wurtzite AlN in P63mc, Ca on Al's site next to O on N's site, charge +1, spin 1/2, about C1 symmetry, nucleus: Al with 4 N at 1.86 to 1.91 Å, 1.91 Å from the atom with the most spin by hybrid DFT (HSE06) (remark: the isotropic part lacks core polarization) => principal ²⁷Al hyperfine value (smallest in size) -26.3 MHz, principal ²⁷Al hyperfine value (middle in size) -28.6 MHz, principal ²⁷Al hyperfine value (largest in size) -29.4 MHz
theta-Al2O3 in No. 12, Ga–N defect pair (Ga_Al–N_O), charge 0, spin 1/2, on the Al site with 4 O at a mean 1.77 Å and the O site with 3 Al at a mean 1.79 Å, about C1 symmetry, nucleus: Al with 3 O at 1.75 to 1.79 Å and 1 N at 1.82 Å, 1.82 Å from the atom with the most spin by hybrid DFT (HSE06) (remark: the isotropic part lacks core polarization) => principal ²⁷Al hyperfine value (smallest in size) -32.6 MHz, principal ²⁷Al hyperfine value (middle in size) -33.7 MHz, principal ²⁷Al hyperfine value (largest in size) -35.6 MHz
Si2N2O in Cmc21, Al on Si's site next to F on O's site, charge -1, spin 1/2, about C1 symmetry, nucleus: Al with 3 N at 1.83 to 1.87 Å and 1 F at 1.84 Å, part of the defect, 2.86 Å from the atom with the most spin by hybrid DFT (HSE06) (remark: this charge is never the stable one; the isotropic part lacks core polarization) => principal ²⁷Al hyperfine value (smallest in size) 49.8 MHz, principal ²⁷Al hyperfine value (middle in size) 50.8 MHz, principal ²⁷Al hyperfine value (largest in size) 74.3 MHz
hafnium zirconium oxide HfZrO4 in No. 7, Al–La defect pair (Al_Hf–La_Zr), polar orthorhombic phase, Hf and Zr in alternate (001) planes, charge -1, spin 1/2, about C1 symmetry, nucleus: Al with 5 O at 1.84 to 1.98 Å, part of the defect, 1.87 Å from the atom with the most spin by hybrid DFT (HSE06) (remark: this charge is never the stable one; the isotropic part lacks core polarization) => principal ²⁷Al hyperfine value (smallest in size) -8.36 MHz, principal ²⁷Al hyperfine value (middle in size) -11.1 MHz, principal ²⁷Al hyperfine value (largest in size) -11.6 MHz